Simulation summary

| formula | space group | case | method | remark | result | lab value |
|---|---|---|---|---|---|---|
| gaseous RuMe3 | - | name: trimethylruthenium | binary-encounter-Bethe (BEB) theory on Hartree-Fock orbitals with an ωB97M-V threshold | not checked against measurements; Hartree-Fock's electronic state may differ from DFT's | maximum total ionisation cross section by electron impact 15.1 Å²; electron energy at the ionization cross section maximum 73 eV | - |
| bromellite (beryllia) | - | F–vacancy defect pair (F(O)–V(O)), charge +1, atom: F with 4 Be at 1.75 to 2.09 Å, part of the defect | r2SCAN | - | QTAIM atomic charge of F in the ground state -0.95 e | - |
| gas-phase dissociation SiCl2(thf)⁻ (in loosely held pieces) → SiCl(thf)⁻ (as loosely held pieces) + Cl | - | thf: tetrahydrofuran | ωB97M-V//ωB97X-D3(BJ) | not checked against measurements | E_diss at 0 K 4.52 eV | - |
| cubic BAs | F-43m | interstitial Mo | DD-RSH-CAM | a lower state may be missing; this method missed its lab check on levels | E_ZPL (electron capture, initial charge +1) 1.27 eV; dFC (electron capture, initial charge state +1) 0.09 eV; average phonon energy for electron capture in charge state +1 46 meV; lower limit of the Huang-Rhys parameter for electron capture at q = +1 2.0; classical barrier for nonradiative electron capture in the +1 charge state 3.82 eV; peak emission energy Eem for electron capture at charge +1 (if radiative) 1.18 eV | - |
| isolated slab with 8 metal-atom layers built from bulk ferroelectric Pca21 ZrO₂ in the (011) orientation | - | polar axis c, at +3% biaxial strain, with 1 × (OH⁻ added on the positive face and H⁺ added on the negative face) per 40 Å² cell | r2SCAN+rVV10 | not checked against measurements; sensitive to the arrangement of H; the k-mesh can miss a band edge | surface ionization energy at the positive end of the polarization 7.00 eV; ionisation energy I of the surface with negative bound charge 5.32 eV; electron affinity χ of the positively poled surface 3.51 eV; electron affinity χ of the negatively poled surface 1.83 eV; calculated energy band gap (counting any surface states) 3.49 eV | - |
| LaF₃ surface with (0001) orientation | - | ligand transfer F* + AlCl(CH3)2 → CH3* + AlFCl(CH3), which hands CH3 to a top La atom (originally bonded to 9 F), 1.33 nm² cell | rev-vdW-DF2//r2SCAN+rVV10 | r2SCAN+rVV10 missed its lab check on barriers; a higher saddle may lie on the way; a lower path may exist | intrinsic barrier from the adsorbed state 2.19 eV; transition-state energy relative to the separated reactants 0.56 eV; barrier for the reverse step, starting from an intermediate 0.29 eV; largest cumulative energy rise from any state to a later one on the reaction and desorption pathway 2.66 eV | - |
| α-quartz SiO₂(0001) with 9.7 Q2 silanols (OH groups) per nm² | - | etch step (*O)2SiF(OH) + HCl(g) → (*O)SiClF(OH) + *OH (HCl breaking the Si-O back bond), 1.44 nm² cell | r2SCAN+rVV10 | not checked against measurements | ΔE_ads before reaction (negative if bound) -0.31 eV; reaction energy with the separated reactants as the zero of energy 0.73 eV; ΔE_rxn (separated reactants → product, most favourable site found) 0.23 eV | - |
| gaseous TeO | - | name: tellurium monoxide | ωB97M-V//ωB97X-D3(BJ) | - | cation relaxation energy (E_relaxed − E_neutral geometry) -0.06 eV; energy of the relaxed anion relative to the anion at the neutral geometry -0.10 eV | - |
| Ru(cyclo[C(CHCH₃)CHCHCHCHCH]) adsorbed on Ru(101̄1) | - | - | RPBE//rev-vdW-DF2 | the same calculation in rev-vdW-DF2 missed its lab check | energy of formation from Ru(s), CH₄(g) and H₂(g) 8.75 eV | - |
| H-terminated Si(110) except at the reaction site | - | reaction Cl* + H* → HCl(g) (recombinative desorption) at two bonded surface atoms (Ge-Cl and Ge-H), 1.25 nm² cell | r2SCAN+rVV10 | not checked against measurements | E_rxn to fully separated products 2.20 eV; E_rxn, adsorbed final state, no desorption 1.92 eV; desorption energy of the gaseous product 0.29 eV | - |
| Ba-doped m-HfO₂ (P21/c), 3.12 cat% Ba, with 1.56% compensating O vacancies | - | clamped to the polar phase's (111) plane at +1% biaxial strain, in its own lowest orientation, one quasi-random Hf31BaO63 cell | HSE06 on r2SCAN+rVV10 geometries | not checked against measurements | energy difference from the polar Pca2_1 film, E − E_film(Pca2_1) 40.8 meV per formula unit | - |
| initially bare monoclinic HfO2(-111), after replacing 6.9 O per nm² by 2 Br each | - | removal of one surface atom as HfBr4(g), 1.31 nm² cell | HSE06//r2SCAN+rVV10 | not checked against measurements; a rebuilt layer, which a real surface needn't reach; an upper bound | removal energy at the easiest site found, with any ligands taken from the surface -0.62 eV | - |
| coincidence interface of RuAl(110) with Si-terminated 3C-SiC(111) | - | matched at 13:20 surface cells, rotated by 16.1°, SiC strained by 0.8% and -1.3% | PBEsol | the same calculation in r2SCAN missed its lab check; an idealized interface; its electronic or magnetic state is unsure | adhesion work 4.19 J/m2 | - |
| tantalum trialuminide(213) | I4/mmm | outer planes as cut: Ta/Al/Al/Al at depths of 0.0/0.4/0.7/1.1 Å, axes: 3.8 × 3.8 × 8.6 Å | r2SCAN+rVV10//rev-vdW-DF2 | not checked against measurements | workfunction 3.96 eV | Al3Ta (phase not stated): work function = 3 eV (1500 K, approximate) |
| rearranged form of fluorinated β-Ga2O3(010), with terminal F and bridging F | - | 1.37 nm² cell | r2SCAN+rVV10 | - | energy of the highest occupied electronic state in the slab's upper half, with the vacuum level at zero -9.55 eV; LUMO level of the upper half of the slab relative to vacuum -6.12 eV | - |
| Σ5 (310)[001] symmetric tilt GB in CsCl-type RuAl with Zn on Ru sites | - | 3.55 solute atoms per nm² | r2SCAN + Landauer transport | this method missed its lab check on pure metals' clean boundaries; may not be converged | additional specific resistance due to the solute -0.18 fΩ m²; resistance–area product (RA) 2.21 fΩ m²; electron reflection coefficient R (mean) 74.3 %; areal Landauer conductance 0.3363 ×10¹⁵ S/m² | - |
| oxidation of the Si–H bond in the SiGe cluster model Si(GeH₃)₂(OH)–H by H₂O₂ in aqueous solution | - | 3 further explicit waters, etchant at 1 mol/L, multistep oxidation | r2SCAN-D4/SMD//B3LYP-D4 | this method missed its lab check | ΔG of the reactant complex vs. separated reactants (25 °C) 16.9 kJ/mol; G_rel of the intermediate (adduct, 25 °C, separated reactants as reference) 67.3 kJ/mol; ΔG(25 °C) for separated reactants → TS2 (Si–H and O–O cleavage with H–O formation and H transfer) 71.2 kJ/mol; ΔG(separated reactants → product complex) at 25 °C -421.5 kJ/mol | - |
| aniline adsorbed on Si(100)-(2×1), with one Cl on each dimer atom | - | coverage 0.85 per nm², intact | r2SCAN+rVV10 | not checked against measurements | binding energy to the surface (negative if bound) -0.39 eV | - |
| near-interface Si dangling bond (back bonds: 2 N, 1 O) in Si₂N₂O on Si(001) | - | 3.5 Å into the amorphous Si2N2O from interface 1, total charge 0, reaction: Si-H + HF → Si-F + H2 | r2SCAN | one path at one site in one model; the products have a lower arrangement; not checked against measurements | FS energy vs. lone neutral passivated center and HF(g) -0.53 eV | - |
| supported cluster of 6 nickel atoms on bare β-Si₃N₄(0001) | - | unreacted with the surface | HSE06+D3(BJ)//r2SCAN+rVV10 | the same calculation in r2SCAN+rVV10 missed its lab check; the program warned about an electronic state; the surface is metastable, as it has a lower form | energy of the heaped or upright form less the flat-lying form 0.84 eV | - |
| ionizing collision of an electron with a free MoCl₃Br₂ molecule producing MoCl₂Br₂ + Cl⁺ + 2e | - | - | ωB97M-V//ωB97X-D3(BJ) | not checked against measurements | thermochemical threshold Eth(0 K) 14.67 eV | - |
| La_Zr at the 180° domain wall on (010) in polar orthorhombic ZrO₂ (space group Pca2_1) | - | with the tetragonal pattern reversed and the polar layers in register, which is locally Pbca, charge -1, defect at (0, 0, 0) of the non-polar parent's cell, one defect per 54 Å² of wall | r2SCAN+rVV10 | - | shortest bond length of La at its most favorable position at the domain wall 2.24 Å; q_Bader(La) at the most stable domain-wall site 2.14 e; distance from La to its nearest bonded neighbour in the preferred domain 2.23 Å; Bader atomic charge of La in the domain where it is most stable 2.14 e | - |
| atomic F adlayer on Si/Ti-terminated Ti₅Si₃(0001) | - | 1.44 nm² cell | rev-vdW-DF2 | not checked against measurements; lies above a mixture of thinner and denser layers in rev-vdW-DF2; the program warned about an electronic state | average formation energy per adsorbate at a coverage of 10.4 nm⁻², relative to gas-phase F₂ -4.10 eV | - |
| O at the coincidence interface of Rh(111) with bcc Ta(110) | - | one solute atom per 0.75 nm², matched at 6:5 surface cells, rotated by 19.5°, Ta strained by -0.4% and -2.4% | PBEsol | not checked against measurements; an idealized interface, with no sites tried inside the Ta | minimum segregation energy over all sites, relative to an interstitial site in bulk Rh (negative if bound) -4.72 eV | - |
| fcc Cu Σ13 (510)[001] symmetric tilt GB with Al at the boundary | - | substituting for Cu, 3.07 solute atoms per nm² | LAK + Landauer transport | the same calculation in r2SCAN missed its lab check on pure metals' clean boundaries; may not be converged | additional specific resistance due to the solute 0.060 fΩ m²; resistance–area product (RA) 0.176 fΩ m²; electron reflection coefficient R (mean) 16.5 %; areal Landauer conductance 0.9402 ×10¹⁵ S/m² | - |
| (111)-oriented CoSi₂ with a bare surface ending in the atomic planes Si, Co, Si | - | S atom (bonded to 2 Si and Co of the surface) of reacted COS (split into CO (on Co) and S (on Co and Si)), coverage 0.91 per nm² | r2SCAN ΔSCF on r2SCAN+rVV10 geometries | not checked against measurements; other products may be lower | BE(S 2p3/2) + Φ(adsorbate-free surface) − BE(S 2p3/2, S bonded to C in COS gas) -4.16 eV; initial-state component of the S 2p3/2 binding energy shift with respect to S bound to C in gaseous COS, vacuum-referenced by adding the adsorbate-free surface's work function 0.04 eV; final-state component ΔE_final of the S 2p3/2 shift from S bonded to C in COS gas, after addition of the work function of the surface without adsorbate -4.20 eV | - |
| amorphous multicomponent oxide with In, Ga and Zn cations in a mole ratio of 3:1:2 | - | O atom (bonded to 1 In and 3 Zn; 3.82 Å from the defect) at interstitial H (charge +1; as a hydroxyl; nearest metals Zn at 2.2 Å, Ga at 2.5 Å, In at 2.6 Å, In at 2.9 Å and In at 2.9 Å) | r2SCAN | such values missed their lab check; a learned potential made the glass | oxygen-17 quadrupolar coupling C_Q 2.54 MHz; electric field gradient asymmetry parameter 0.77 | - |
| cod adsorbed on Rh(211) | - | cod: 1,5-cyclooctadiene | RPBE//rev-vdW-DF2 | the same calculation in rev-vdW-DF2 missed its lab check | ΔE_ads (negative for stable adsorption) -0.95 eV; E_form using CH₄ gas and H₂ gas as references 8.34 eV | - |
| 4H-silicon carbide | P6₃mc | Ni substitutional on Si (Ni(Si)), 4H polytype, charge -1, spin 3/2, on the hexagonal site of Si, about C3v symmetry, nucleus: C with 4 Si at 1.87 to 1.90 Å, 4.76 Å from the atom with the most spin, mean of 6 alike | r2SCAN on HSE06 geometries | in a test radical the isotropic part was over 25% off the all-electron value | isotropic ¹³C hyperfine coupling constant 3.93 MHz; b(¹³C) (where A∥ = a + 2b) 0.98 MHz | - |
| one lithium atom on an unsupported, defect-free monolayer of 1T-PtSe₂ | - | where it lands, in a periodic sheet of 48 atoms | HSE06+rVV10 on r2SCAN+rVV10 geometries | the spin state depends on the k-mesh | E_HOMO vs. vacuum level on the side with the atom -4.19 eV; E_LUMO vs. vacuum level on the side with the atom -3.88 eV | - |
| bare wurtzite ZnO(10-10) | - | surface O atom (bonded to 2 Zn, and to Hf of the adsorbate; 0.2 Å below the adsorbate-free surface's top heavy atom) beside the adsorbed product of the step Hf(NMe2)3* → Hf(NMe2)2* + NMe2* (earlier: Hf(NMe2)4 dissociates at its bond to NMe2), coverage 0.75 per nm² | r2SCAN+rVV10 | the product may have lower forms | d_min(O–Zn) 2.00 Å; length of the longest oxygen–zinc bond 2.02 Å; distance from surface O to the bonded Hf atom of the adsorbate 1.92 Å | - |
| amorphous form of InGaZnO₄ | - | In atom (bonded to 5 O; to 6 O without the defect; 2.27 Å from the defect) at an O vacancy (charge 0; the missing O was bonded to 3 In and 1 Zn; nearest metals Zn at 1.6 Å, In at 2.0 Å, In at 2.3 Å, In at 2.5 Å and Zn at 3.0 Å) | r2SCAN | such values missed their lab check, which had only other elements; a learned potential made the glass | C_Q(¹¹⁵In) -238 MHz; electric field gradient asymmetry parameter 0.09 | - |